Computed values

When ZnSbO2Br (P21/m, No. 11) is calculated with r²SCAN+SOC, the hole-band spin splitting is 0.00 meV, the valence-band spin-splitting coefficient α is 0.00 eV Å, the spin splitting of the conduction band is 0.00 meV and the coefficient α of the linear-in-k spin splitting in the conduction band is 0.00 eV Å.

We ran r²SCAN+SOC on Ti(HPO3)2 (P-3, No. 147) and found that its hole-band spin splitting is 0.00 meV, its valence-band spin-splitting coefficient α is 0.00 eV Å, its spin splitting of the conduction band is 0.00 meV and its coefficient α of the linear-in-k spin splitting in the conduction band is 0.00 eV Å.

When dialuminum tritelluride (Cc, No. 9) is calculated with r²SCAN+SOC, the hole-band spin splitting is 4 meV, the valence-band spin-splitting coefficient α is 0.15 eV Å and the spin splitting of the conduction band is 53 meV.

We ran r²SCAN+SOC on La3CoGa2O9 (P-3m1, No. 164) and found that its hole-band spin splitting is 0.00 meV, its valence-band spin-splitting coefficient α is 0.00 eV Å, its spin splitting of the conduction band is 0.00 meV and its coefficient α of the linear-in-k spin splitting in the conduction band is 0.00 eV Å.

We ran r²SCAN+SOC on NaAc5S8 (I-4, No. 82) and found that its hole-band spin splitting is 3 meV, its valence-band spin-splitting coefficient α is 0.10 eV Å and its spin splitting of the conduction band is 0.00 meV.

We ran r²SCAN+SOC on ordered Cd0.5Zn0.5S (P3m1, No. 156) and found that its hole-band spin splitting is 0.00 meV and its spin splitting of the conduction band is 0.00 meV.

We ran r²SCAN+SOC on NaTl2YF6 (C2/m, No. 12) and found that its hole-band spin splitting is 0.00 meV, its valence-band spin-splitting coefficient α is 0.00 eV Å, its spin splitting of the conduction band is 0.00 meV and its coefficient α of the linear-in-k spin splitting in the conduction band is 0.00 eV Å.

We ran r²SCAN+SOC on PbHg2F8 (I-42m, No. 121) and found that its hole-band spin splitting is 55 meV and its spin splitting of the conduction band is 0.00 meV.

We ran r²SCAN+SOC on Rb2PbBr4 (Pbam, No. 55) and found that its hole-band spin splitting is 0.00 meV, its valence-band spin-splitting coefficient α is 0.00 eV Å, its spin splitting of the conduction band is 0.00 meV and its coefficient α of the linear-in-k spin splitting in the conduction band is 0.00 eV Å.

We ran r²SCAN+SOC on CsNaCeS3 (P21/m, No. 11) and found that its hole-band spin splitting is 0.00 meV, its valence-band spin-splitting coefficient α is 0.00 eV Å, its spin splitting of the conduction band is 0.00 meV and its coefficient α of the linear-in-k spin splitting in the conduction band is 0.00 eV Å.

We ran r²SCAN+SOC on BiScS3 (R3c) and found that its hole-band spin splitting is 33 meV, its spin splitting of the conduction band is 350 meV and its coefficient α of the linear-in-k spin splitting in the conduction band is 1.3 eV Å.

We ran r²SCAN+SOC on strontium gallate (I-42d, No. 122) and found that its hole-band spin splitting is 0.00 meV and its spin splitting of the conduction band is 0.00 meV.